With r2SCAN, we obtain for BaMg2Cl6 in P-31m a volume of 27.4 Å³ per atom.
With r2SCAN, we obtain for zinc-blende beryllium selenide in F-43m a relative energy of the rock-salt form of 610 meV per atom.
Calculations on Y3InN2 in P63/mmc with r2SCAN yield a formation energy of -1.47 eV per atom.
Calculations on Sc3Ni3Ga in Cmcm with r2SCAN yield a density of 5.64 g/cm³, an energy above competing phases of 34 meV/atom, a cohesive energy of 4.66 eV/atom and a states at Fermi level of 0.64 per eV per atom.
Calculations on KGe3As3 in Pnma with r²SCAN+rVV10 yield a volume of 25.3 Å³ per atom.
With r²SCAN+rVV10, we obtain for HgGa4As4Se in R3m a net magnetic moment of 0.00 μB per atom.
Calculations on CaIrF6 in R-3 with r2SCAN yield a bulk modulus of 15 GPa.
With r2SCAN, we obtain for Mn2Be3B2 in C2/m a computed band gap of 0.00 eV.